{"formula": "Cl₂LiNa", "sg": "P4/mmm, No. 123", "xc": "DFT-LDA", "Debye characteristic temperature from elastic data [K]": 389.1}
{"formula": "O₁₂P₃RbSn₄", "sg": "F-43c, No. 219", "xc": "MACE-MPA-0 (machine-learned potential)", "Debye characteristic temperature from elastic data [K]": 240.3}
{"formula": "GeMg₂O₄Zn", "sg": "P2/m, No. 10", "xc": "MACE-MPA-0 (machine-learned potential)", "Debye characteristic temperature from elastic data [K]": 473.6}
{"formula": "BiLiNaO₆V", "sg": "R3, No. 146", "xc": "PET-MAD-S 1.6 (machine-learned potential)", "Debye characteristic temperature from elastic data [K]": 369.6}
{"formula": "Ti8CN3", "sg": "Cmmm", "xc": "DFT (PBEsol)", "Debye characteristic temperature from elastic data [K]": 736.4}
{"formula": "ScLaBiFeO6", "sg": "R3", "xc": "MACE-MPA-0 (machine-learned potential)", "remark": "not the ground state", "Debye characteristic temperature from elastic data [K]": 390.8}
{"formula": "Hg₂SeTe", "sg": "P-4m2, No. 115", "xc": "PET-OMAD-S (machine-learned potential)", "Debye characteristic temperature from elastic data [K]": 131.5}
{"formula": "Hg7Se2Te5", "sg": "Cm", "xc": "MACE-MPA-0+D3(BJ) (machine-learned potential)", "Debye characteristic temperature from elastic data [K]": 129.7}